Simulation summary

HSE06+D3(BJ) run on HfVSnS₆ in P3m1, spins alternating (10-10) planes finished: net moment = 0.00 μB/atom
PBEsol run on MnCrB4 in P6/mmm finished: net moment = 0.39 μB/atom
r2SCAN+rVV10 run on Ag₃CoCu₆Al₂ in Cm, on the lattice of Ru3CoCu6Al2 finished: net moment = 0.15 μB/atom
rev-vdW-DF2+SOC run on Co₂Ni₂GeSi in P4mm finished: net moment = 0.01 μB/atom